Calculated properties

baddeleyite (ZrO2), complex formed by a substitutional C impurity at the O site and a substitutional Cl impurity at the O site, charge 0, spin 1/2, on the O site with 4 Zr at a mean 2.21 Å and the O site with 3 Zr at a mean 2.09 Å, about C1 symmetry, nucleus: Zr with 6 O at 2.07 to 2.36 Å and 1 C at 2.21 Å, 2.21 Å from the atom with the most spin; DFT-HSE06 (remark: this charge is never the stable one); ⁹¹Zr quadrupole coupling constant CQ -28.0 MHz; asymmetry parameter of the electric-field-gradient (EFG) tensor 0.65; atomic spin population (Voronoi partitioning) 0.092 electrons; PAW-sphere s spin population of the atom 0.021 electrons; net p-electron spin within the atom's projector augmented-wave sphere 0.009 electrons; integrated d spin density inside the atomic PAW sphere 0.055 electrons